DFT results

amorphous InGaZnO4 of low density (5.53 g/cm³), In atom (neighbours O at 2.14, 2.19, 2.19, 2.23, 2.32 and 2.33 Å; nearest metal Zn at 3.04 Å; 4.88 Å from the defect) at an O vacancy (charge +1; the missing O was bonded to 3 In; nearest metals In at 1.9 Å, In at 2.0 Å, In at 2.6 Å, Ga at 2.9 Å and In at 3.1 Å) by LAK on r²SCAN geometries (remark: not checked against measurements; a learned potential made the glass; the isotropic part lacks core polarization; this form is never the stable one in HSE06) → isotropic ¹¹⁵In hyperfine coupling 68.6 MHz, principal ¹¹⁵In hyperfine value (smallest in size) 67.0 MHz, principal ¹¹⁵In hyperfine value (middle in size) 67.2 MHz, principal ¹¹⁵In hyperfine value (largest in size) 71.6 MHz
amorphous In-Ga-Zn oxide (In:Ga:Zn = 4:2:3), In atom (neighbours O at 2.04, 2.18, 2.20, 2.24, 2.31 and 2.31 Å; nearest metal Zn at 3.18 Å; 5.31 Å from the defect) at an O vacancy (charge +1; the missing O was bonded to 1 In, 1 Ga and 1 Zn; nearest metals Ga at 1.9 Å, Zn at 2.3 Å, In at 2.6 Å, Zn at 3.0 Å and In at 3.5 Å) by DFT-r2SCAN (remark: not checked against measurements; a learned potential made the glass; it may ionize in a larger cell; this method's Ga and In couplings were 30 to 70% too small in two measured radicals; the isotropic part lacks core polarization; this form is never the stable one in HSE06) → isotropic ¹¹⁵In hyperfine coupling 86.8 MHz, principal ¹¹⁵In hyperfine value (smallest in size) 84.0 MHz, principal ¹¹⁵In hyperfine value (middle in size) 84.4 MHz, principal ¹¹⁵In hyperfine value (largest in size) 92.2 MHz